Compound & Symmetry & System & Method & Remark & Result \\
\hline
In₂BP₂As & Cm, No. 8 & - & MS0 & - & calculated smallest direct gap 0.671 eV \\
GaTl₂Zr & I4/mmm, No. 139 & - & HSE06 & - & lowest optical phonon at the zone centre (negative if imaginary) 47.83 cm⁻¹ \\
CuY₄O₇ & C2/m, No. 12 & - & TM & - & density of states within about 0.4 eV of the Fermi level 0.066 states/eV per atom \\
Ta₂Nb₂S₅Se₃ & P3m1, No. 156 & under 3 GPa pressure & r2SCAN+D3(BJ) & - & lattice constant a 3.372 Å; lattice constant c 23.31 Å; density 6.837 g/cm³; mean distance to the nearest neighbour 2.488 Å; mean distance from the Nb site to its 6 nearest neighbours 2.519 Å \\
SbSe2 & P-3m1 & - & r2SCAN+D3(BJ) & - & density of states within about 0.2 eV of the Fermi level 0.532 states/eV per atom; mean Fermi velocity 4.749 10⁵ m/s; energy relative to the C2/m structure 56.06 meV/atom \\
Pd₄Co₅ & I4/mmm, No. 139 & - & MS-B86bl & - & magnetic moment 1.19 μB per atom \\
RaIrPdSe6 & P-6m2 & - & r2SCAN & doubtful: the cell's symmetry or starting geometry may have kept it from a lower structure & density 6.615 g/cm³; lattice constant a 6.624 Å; lattice constant c 6.597 Å \\
AlSiO₃ & P-31m, No. 162 & - & SevenNet-l3i5+D3(BJ) (machine-learned potential) & - & formation energy -2.69 eV per atom \\